bixbyite In2O3 (Ia-3, No. 206), In monovacancy, charge +2, spin 3/2, on the In site with 6 O at a mean 2.19 Å, about C2 symmetry, nucleus: O with 1 O at 1.31 Å and 1 In at 2.47 Å, 3.51 Å from the atom with the most spin, mean of 2 alike
functional: PBEsol on HSE06 geometries
remark: a lower, rearranged state exists; the state is in doubt; the ground state is unsure; not a gapped ground state in this method; the sign means little, as η is near 1
quadrupolar coupling constant χ of oxygen-17: -13.2 MHz